First-principles data

formula & space group & case & method & remark & Ba 3d core-level shift with respect to Ba_Hf in the -2 charge state [eV] \\
\hline
monoclinic hafnium(IV) oxide & P2₁/c & Ba-on-Hf substitution paired with a S-on-O substitution (BaHf–SO), charge 0, on the O site with 3 Hf at 2.04 to 2.14 Å, atom: Ba with 6 O at 2.34 to 2.64 Å and 1 S at 2.74 Å, part of the defect & PBEsol ΔSCF on r2SCAN geometries & such values missed their lab check, which had only other elements & 0.99 \\